Simulation summary

clean (-111) face of HfO2 in the monoclinic phase, surface Hf atom (bonded to 6 O, and to N of the adsorbate; 1.3 Å below the adsorbate-free surface's top heavy atom; one of 2 alike) beside reacted benzotriazole (split into C6H4N3 (on Hf) and H (on O)), 0.76 nm⁻² coverage
functional: PBEsol ΔSCF on r2SCAN+rVV10 geometries
remark: its lab check passed, but had no case like this; other products may be lower; less sure for a transition metal in a compound
Hf 4f7/2 CLS relative to the substrate component: -0.07 eV